Calculated properties

1. PaPt<sub>5</sub>Al in P4/mmm: r²SCAN calculated bandgap 0.00 eV
2. dibarium silicide in P-62m: r²SCAN calculated bandgap 0.00 eV
3. Cs6Li5AlAs2Te2S2 in Pccm: r²SCAN+rVV10 calculated bandgap 1.89 eV
4. LiBiMgO<sub>4</sub> in P4<sub>1</sub>22: HSE06 calculated bandgap 2.84 eV
5. Sr<sub>2</sub>MgCdAs<sub>2</sub>Se in R3m: r²SCANh calculated bandgap 1.89 eV
6. TiMo<sub>3</sub>C<sub>4</sub> in P-3m1: r²SCAN calculated bandgap 0.00 eV
7. Ti3ON in R3c: r²SCAN+rVV10 calculated bandgap 0.00 eV
8. Bi2O3 in P-421c: r²SCAN calculated bandgap 2.09 eV [observed: band gap = 2.58 eV (β, tetragonal)]
9. Ti<sub>12</sub>O<sub>23</sub>(O<sub>2</sub>) in C2/m: r²SCAN calculated bandgap 2.60 eV
10. Cd4Te2SeS in I-4: HSE06 calculated bandgap 1.55 eV
11. BiAl2AsO6 in P-1, #2: r²SCAN0 calculated bandgap 5.13 eV
12. WBS<sub>3</sub> in R3m: HSE06+D3 calculated bandgap 1.67 eV
13. polytetrafluoroethylene in Pnma: DD-r²SCANH calculated bandgap 10.26 eV
14. SrTi<sub>3</sub>O<sub>7</sub> in P2<sub>1</sub>/m: HSE06 calculated bandgap 4.60 eV
15. CdGaSbS in R3m: r²SCAN+rVV10 calculated bandgap 0.52 eV
16. RaSnO<sub>3</sub> in Pm-3m: HSE06 calculated bandgap 2.01 eV